Q: What does HLE17 give for monoclinic Ga<sub>2</sub>Se<sub>3</sub>S<sub>2</sub> (Cm, No. 8)?
A: The calculated bandgap energy is 2.27 eV.